| crystal | symmetry | theory | result |
|---|---|---|---|
| La7Zn3 | C2/m | DFT (r2SCAN) | La 5d orbital occupancy per atom 2.5; EF-referenced center of mass of the occupied La 5d partial DOS -1.10 eV; La 4f orbital occupancy per atom 0.1; EF-referenced center of mass of the occupied La 4f partial DOS -0.71 eV; Zn 3d orbital occupancy per atom 9.9; EF-referenced center of mass of the occupied Zn 3d partial DOS -7.00 eV |
| cubic Ba2AgTeO6 | Fm-3m, no. 225 | DFT (r2SCAN) | Ag 4d orbital occupancy per atom 9.4; EF-referenced center of mass of the occupied Ag 4d partial DOS -2.97 eV; Ba 5p orbital occupancy per atom 5.9; EF-referenced center of mass of the occupied Ba 5p partial DOS -10.93 eV; Te 5s orbital occupancy per atom 0.7; EF-referenced center of mass of the occupied Te 5s partial DOS -9.55 eV |
| rhombohedral Ga3O3(AsO4) | R3m, no. 160 | DFT (r2SCAN) | Ga 4s orbital occupancy per atom 0.5; occupied Ga 4s band centre relative to the VBM -5.50 eV; Ga 4p orbital occupancy per atom 0.7; occupied Ga 4p band centre relative to the VBM -3.33 eV; As 4s orbital occupancy per atom 0.5; occupied As 4s band centre relative to the VBM -8.77 eV |
| LaNiGa3 | I-4m2 | DFT (r2SCAN) | Ga 4s orbital occupancy per atom 1.0; EF-referenced center of mass of the occupied Ga 4s partial DOS -6.94 eV; Ga 4p orbital occupancy per atom 2.2; EF-referenced center of mass of the occupied Ga 4p partial DOS -3.16 eV |